Computed values

[PBEsol on r2SCAN geometries] initially adsorbate-free p(2×2) asymmetric-dimer Si(100) slab with F added at an areal density of 13.5 nm⁻², one impact of a neutral 25 eV Ar atom, incident along the normal, on a line that passes 1.99 Å from F 0.9 Å above the top and 1.23 Å from F 0.2 Å below the top, slab at 0 K, at the moment of the greatest force on the projectile (remark: not checked against measurements; one trajectory, not a mean): relative potential energy (reference: substrate at rest, projectile far from the surface) = 5.48 eV